Calculated properties

The band of the antisymmetric Si-C stretch of CH3 bonded to Si (mixed with the skeletal bend at Si bonded to two C and two O; rock of CH3 bonded to Si; one mode per cell) at the reacting site after the step O-H* + O-SiMe2(NMe2)* → (O)2SiMe2* + HNMe2 (earlier: SiMe2(NMe2)2 binds at O-H and loses NMe2 as HNMe2) on a-SiO2 with 4.1 surface OH sites per nm² (A_cell = 1.5 nm²) was studied in r2SCAN+rVV10 (remark: one small patch, and a learned potential made the glass; the product may have lower forms), where its mean length of the stretching bonds equals 1.843 Å, its Cartesian force constant between the bond's two atoms (along the bond) equals 16.4 eV/Å² and its share of the named motion in the band equals 43 %.
The band of the antisymmetric Si-H stretch of SiH3 bonded to Ge (2 modes per cell) at the reacting site after the step SiH3CH3(g) → SiH3* + CH3* (at the two atoms of one dimer (bare Ge and bare Ge)) on Si(001)-(2×1) slab with the remaining surface sites passivated by hydrogen (A_cell = 2.4 nm²) was studied in rev-vdW-DF2 (remark: the product may have lower forms), where its mean length of the stretching bonds equals 1.496 Å.